DFT-r2SCAN predicts that cubic CoPt<sub>6</sub>Cu (space group Fm-3m) has a relative change in magnetic moment per unit volumetric strain, (dM/M)/(dV/V) of 0.48 and a bulk modulus under hydrostatic loading of 245 GPa.
DFT-r2SCAN predicts that cubic Sc<sub>2</sub>CoNi (space group Fm-3m) has a relative change in magnetic moment per unit volumetric strain, (dM/M)/(dV/V) of 1.67 and a bulk modulus under hydrostatic loading of 105 GPa.
DFT-r2SCAN predicts that monoclinic Zr<sub>4</sub>Co<sub>3</sub>Rh (space group Pm) has a relative change in magnetic moment per unit volumetric strain, (dM/M)/(dV/V) of 6.03 and a bulk modulus under hydrostatic loading of 129 GPa.
DFT-r2SCAN predicts that hexagonal Fe<sub>6</sub>Si<sub>2</sub>B (space group P-62m) has a relative change in magnetic moment per unit volumetric strain, (dM/M)/(dV/V) of 0.61 and a bulk modulus under hydrostatic loading of 208 GPa.
DFT-r2SCAN gives trigonal Ti<sub>2</sub>Co<sub>3</sub>Sn (space group P-3m1) a relative change in magnetic moment per unit volumetric strain, (dM/M)/(dV/V) of 1.70 and a bulk modulus under hydrostatic loading of 168 GPa.
DFT-r2SCAN gives La3In3Al2 (space group Cmcm) a relative change in magnetic moment per unit volumetric strain, (dM/M)/(dV/V) of 0.14 and a bulk modulus under hydrostatic loading of 58.7 GPa.
DFT-r2SCAN gives cubic Sc<sub>2</sub>Ni<sub>6</sub>B (space group Fm-3m) a relative change in magnetic moment per unit volumetric strain, (dM/M)/(dV/V) of 2.06 and a bulk modulus under hydrostatic loading of 176 GPa.
DFT-r2SCAN predicts that orthorhombic SmGa (space group Cmcm) (remark: 4f moments left out) has a relative change in magnetic moment per unit volumetric strain, (dM/M)/(dV/V) of -0.39 and a bulk modulus under hydrostatic loading of 64.9 GPa.